HSE06-D3(BJ)//r²SCAN+rVV10 run on low-cristobalite SiO₂(101) carrying 4.9 single silanol (≡Si–OH) sites per nm², etch step (*O)3SiBr + H2O(g) → (*O)2SiBr(OH) + *OH (H2O breaking the Si-O back bond), cell area 1.63 nm² (remark: r2SCAN+rVV10 missed its lab check on barriers; a lower path may exist) finished: E_a (from the adsorbed state) = 1.90 eV, transition state energy E_TS referenced to the free reactants = 1.30 eV, ΔE‡_rev = 0.27 eV